Formula  Space group  System  Theory  Result
ZrNbFe2P2  Pmn2_1  shear strain of +1.5% between the [001] and [010] directions  MACE-MPA-0 (machine-learned potential)  energy relative to the unstrained cell 1.221 meV/atom; shear stress 1.947 GPa
lime (calcium oxide)  -  +2.4% strain applied along the [110] axis  TM  energy relative to the unstrained cell 4.488 meV/atom; uniaxial stress, positive in tension 4.552 GPa
Ti3RuCoCu  I4/mmm  ε_biax = -0.75% in the (001) plane  PET-OMat-S (machine-learned potential)  energy relative to the unstrained cell 0.996 meV/atom; mean in-plane stress, positive in tension -1.477 GPa
Cs5AuO2Te  P4/mmm  +1.5% [001] uniaxial strain, lateral dimensions fixed  SevenNet-l3i5 (machine-learned potential)  energy relative to the unstrained cell 0.901 meV/atom; uniaxial stress, positive in tension 0.457 GPa